First-principles data

| crystal | symmetry | functional | result |
|---|---|---|---|
| CuMnTeO₆ | No. 7 | r2SCAN+U | Mn–O nearest-neighbor distance 1.89 Å; Te–O nearest-neighbor distance 1.92 Å; Cu–O nearest-neighbor distance 1.95 Å |
| Mn₂Pd₄Au₃ | No. 12 | r²SCAN | mean Bader charge on manganese atoms 1.03 e; mean Bader charge on palladium atoms -0.23 e; mean Bader charge on gold atoms -0.38 e |
| YScAg₆ | No. 12 | r²SCAN | nearest-neighbour Ag–Ag distance 2.90 Å; Sc–Ag nearest-neighbor distance 2.90 Å; Y–Ag nearest-neighbor distance 3.00 Å |
| Ba2Bi2S5 | C2/m | r2SCAN+rVV10 shifted to the HSE06 gap | n(0) 2.91; high-frequency dielectric constant ε_∞ 8.47; n(589 nm) 3.69; long-wavelength refractive-index anisotropy 0.249; birefringence Δn at 589 nm 0.951; energy at which direct absorption first reaches 1 per micrometre 2.15 eV |
| Ra(OH)₂·3H₂O | No. 62 | r2SCAN+rVV10 | electric field gradient V_zz at Ra -7.85 ×10²¹ V/m²; η of the EFG at Ra 0.54 |
| K₃Tl₃SnBr₈ | No. 166 | r2SCAN+rVV10 | calculated smallest direct gap including spin–orbit coupling (SOC) 3.06 eV |
| SnVSe₂ | No. 194 | r²SCAN | average spin moment per V atom including induced moments 1.11 μB |
| Cu₃S₂ | No. 113 | r²SCAN | mean Bader charge on copper atoms 0.54 e; mean Bader charge on sulfur atoms -0.80 e |
| Gd₂Cu₂O₂TeSe | No. 99 | r²SCAN | mean atomic volume 17.8 Å3/atom |
| Sr₄FeSnO₈ | No. 123 | r2SCAN+U | N(E_F) 0.042 per eV per atom |
| La2MnAgAs2O2 | P-4m2 | r²SCAN | stiffness matrix element C11 145 GPa; stiffness matrix element C12 51.7 GPa; stiffness matrix element C13 55.4 GPa; stiffness matrix element C33 82.2 GPa; stiffness matrix element C44 33.3 GPa; stiffness matrix element C66 51.6 GPa |
| AuScGeS₃ | No. 63 | r2SCAN shifted to the HSE06 gap | n(0) 3.38; high-frequency dielectric constant ε_∞ 11.4; n(589 nm) 4.56; long-wavelength refractive-index anisotropy 0.228; birefringence Δn at 589 nm 0.739; energy at which direct absorption first reaches 1 per micrometre 1.66 eV |